DFT (r2SCAN) run on amorphous InGaZnO_x (In/Ga/Zn molar ratio 2/1/3), Zn atom (bonded to 4 O; 3.33 Å from the defect) at an O vacancy holding one H (charge +1; as H on metal; the missing O was bonded to 2 In and 2 Zn; nearest metals Zn at 2.0 Å, In at 2.1 Å, In at 2.4 Å, Zn at 2.5 Å and Zn at 3.5 Å) (remark: such values missed their lab check; a learned potential made the glass) finished: QCC C_Q for Zn-67 = 21.8 MHz, quadrupole asymmetry parameter η = 0.23
ωB97M-V//ωB97X-D3(BJ) run on the gas-phase dissociation BCl2(NiPr2)⁻ → BCl2 + NiPr2⁻ (remark: not checked against measurements; the ion is at best metastable; a dipole-bound anion wouldn't show in this basis) finished: ΔE_diss(0 K) = 3.92 eV
ωB97M-V/SMD//B3LYP-D4 run on Si–C bond oxidation by H2SO5 in aqueous solution for the Si(OSiH3)(OH)2-CH3 cluster model of low-k organosilicate glass, multi-step oxidation pathway, 3 extra explicit waters, 1 mol L⁻¹ pre-associated etchant (remark: this method missed its lab check; probably too high, as this functional overestimates saddles with a long O-O bond) finished: activation free energy at 25 °C (largest rise from the reactants or any earlier minimum) = 156.9 kJ mol⁻¹, log10 of the per-bond transition state theory rate in s⁻¹ at 25 °C with 1 M preformed etchant complex = -14.7
rev-vdW-DF2 run on surface reaction cyclo[C(CHO)CHCHCHCH](ads) → cyclo[C(CO)CHCHCHCH](ads) + H(ads) on Rh(100) (remark: not checked against measurements) finished: reaction energy E_rxn, non-interacting separate adsorbates = 0.07 eV
r²SCAN on r²SCAN+rVV10 geometries run on bare Pt(111) surface, O atom (bonded to Ru, and to Pt of the surface; one of 3 alike) of intact adsorbed RuO4, 0.94 nm⁻² coverage finished: initial-state Bader charge of O (no core hole) = -0.70 e, QTAIM charge of O in the presence of the core hole, including the hole's charge = -0.56 e, ΔN_Bader of the adsorbate (core-hole state minus ground state, overestimates charge transfer) = 0.88
r²SCAN ΔSCF on HSE06 geometries run on Al0.25Ga0.75N grown pseudomorphically on GaN(0001), added F atom (bonded to 2 Ga at 1.92 to 1.94 Å with an angle of 141°; 2.2 Å into the GaN from the interface at the Ga face (0001) of GaN) at an N vacancy with added F (charge 0; 2.2 Å into the GaN from the interface at the Ga face (0001) of GaN) in a stack (remark: atoms' shifts narrowly missed their lab check; one small model of the interface; the alloy is an ordered stand-in) finished: F 1s BE referenced to the GaN VBM (calibrated to a single experimental peak) = 684.04 eV
HISS run on indium gallium zinc oxide (space group P2/m), Sn-W pair (SnIn–WIn), cation-ordered, two In sites, one 6-fold O-coordinated at a mean 2.19 Å, the other 6-fold O-coordinated at a mean 2.19 Å, total moment 1 μB (charge +3) and 2 μB (charge +2), metastable at charge +3 (remark: the pair isn't bound at some charges; this method missed its lab check) finished: E(3+/2+) - E_VBM = 2.64 eV, E_CBM - E(3+/2+) = 1.40 eV
DD-PBE0 run on F_O in amorphous In-Ga-Zn-O (In:Ga:Zn = 2:1:1), parent site O, CN = 3: Ga (1.87 Å), In (2.05 Å), In (2.14 Å) (remark: a learned potential made the glass; not checked against measurements; one site in one model) finished: Fermi level, counted upwards from the conduction band minimum, at which the ion takes two electrons and parts into a neutral O vacancy and a distant ion (charge +1) = 0.19 eV
ωB97M-V/SMD//B3LYP-D4 run on reaction of the HF2⁻ anion with ScCl2(H2O)–NHSc(OH)2(H2O) (model compound for ScN) that cleaves the Sc–N linkage in water, 3 extra explicit H2O, [etchant] = 1 M, incoming ligand coordinates to the metal first (remark: this method missed its lab check; includes the metal's uptake of water; the metal may hold too few waters; forms with a further bridge, which can be much lower, were left out) finished: Eel(reactant complex) − Eel(separated reactants) = -189.1 kJ mol⁻¹, electronic energy of the first transition state (Sc-F bond formation) relative to the separated reactants = -162.0 kJ mol⁻¹, electronic energy of INT1 (scissile bond intact, new group other than water bound to the metal) relative to the isolated reactants = -239.7 kJ mol⁻¹, E_elec of the Sc–F bond-forming transition state TS2 relative to the sum of the isolated reactant energies = -200.7 kJ mol⁻¹, ΔEel of INT2 vs. separated reactants (scissile bond intact, new non-aqua ligand on the metal) = -258.4 kJ mol⁻¹, Eel(product complex) − Eel(separated reactants) = -315.6 kJ mol⁻¹
HSE06 on r²SCAN geometries run on a-In2O3, In atom (bonded to 6 O; 3.38 Å from the defect) at interstitial H (charge -1; as a hydroxyl; nearest metals In at 2.3 Å, In at 2.6 Å, In at 2.7 Å, In at 2.9 Å and In at 3.0 Å) (remark: such values missed their lab check, which had only other elements; a learned potential made the glass; metals trap two of the electrons, and in HSE06 such forms are almost never as stable as charge +1; includes a lasting rearrangement of the glass) finished: ¹¹⁵In C_Q = 157 MHz
TASK on r²SCAN geometries run on GaP (F-43m) with Si replacing 1.56% of the Ga atoms (3.9×10²⁰ cm⁻³), periodic charge-neutral doping, pristine r2SCAN lattice constants, SOC not included (remark: the same calculation in HSE06 missed its lab check; the sampled k-points may miss some valleys) finished: optical effective mass for the same electron doping modelled by a uniform neutralising background instead of dopants = 0.359 m₀, bare plasma energy of the jellium-doped host at the same electron density = 1.22 eV
optB88-vdW//rev-vdW-DF2 run on splitting of CH2C(CH2)NC(CH2)N* into CH2C(CH2)N* and CH2CN* on the (010) face of NiSi terminated by nickel and silicon (b the shortest axis, c the longest) (remark: the same calculation in rev-vdW-DF2 missed its lab check; the surface itself rearranges; the barrier may be too low, as DFT didn't follow the whole path) finished: ETS − EIS, with the adsorbed reactant as initial state = 0.70 eV